{"compound": "α-silicon nitride", "system": "Arᵢ center", "method": "DD-RSH-CAM", "minimum Ar–N interatomic distance in charge state 0 [angstrom]": 2.55, "minimum Ar–N interatomic distance in charge state -2 [angstrom]": 2.57}